First-principles data

InGa3V4O16 (C2) / PBEsol+U (remark: doubtful: it includes the strain energy of another functional's geometry) / energy of mixing from InVO4 and GaVO4 in the P2/c structure 12.65 meV/atom
InGaV2O8 (P2) / HSE06 / energy of mixing from InVO4 and GaVO4 in the P2/c structure 14.34 meV/atom